O_i point defect near the interface of a-La2O3 on a-SiO2, interface 1, depth 3.2 Å into a-La2O3, CN(La) = 4 and CN(O) = 1 for charge +2, CN(La) = 4 for charge -2; DFT-r2SCAN (remark: one site in one model; a metastable level in HSE06; includes a wider rearrangement of the stack; the defect moves or rebonds away from this site; not converged with the cell's size; the same calculation in HSE06 missed its lab check); transition level above valence band of amorphous La2O3 (+2/+1) 1.23 eV; transition level above valence band of amorphous La2O3 (+1/0) 0.49 eV